{"compound": "uncovered Cu(111) compared with a SiOCH surrogate, methylated amorphous SiO2 carrying 2.8 Si-bound CH3 and 1.4 OH per nm²", "system": "initial uptake of bis(cyclopentadienyl)ruthenium after the inhibitor butylphosphonic acid (100 Pa; a full layer wherever it stays), P_prec = 10 Pa", "method": "transition-state theory on r²SCAN+rVV10 (no better than guessing on published processes)", "remark": "this method missed its lab check on sticking probabilities; first steps on ideal surfaces, not a film's selectivity; one patch of a glass that a learned potential made; the slab may have a lower form; this approach missed its lab check on selectivity; uptake on Cu(111) is rough", "log10 of the uptake rate on Cu(111) over that on SiOCH (150 °C)": -28.6, "log10 of the uptake rate on Cu(111) over that on SiOCH (250 °C)": -23.0, "log10 of the uptake rate on Cu(111) over that on SiOCH (350 °C)": -19.2}